Computed values

When BeMgO₂ in I4̄2d, #122 is calculated with LDA, the Voigt–Reuss–Hill shear modulus is 71.60 GPa, the Young's modulus E in the Hill approximation is 188.1 GPa, the elastic stiffness c11 is 274.1 GPa, the elastic stiffness c12 is 127.1 GPa and the elastic stiffness c13 is 151.3 GPa.